{"compound": "clean C54-TiSi2(001)", "system": "surface Si atom (bonded to 4 Ti and Si, and to Al of the adsorbate; level with the adsorbate-free surface's top heavy atom) beside intact adsorbed AlEt3, coverage 0.64 per nm²", "method": "r2SCAN+rVV10", "remark": "the thin slab distorts; the surface is metastable, as it has a lower form", "min. Si-Ti bond distance [Å]": 2.53, "longest Si–Ti bond [Å]": 2.81, "silicon–silicon bond length [Å]": 2.58, "Si–Al(ads) bond length [Å]": 2.54}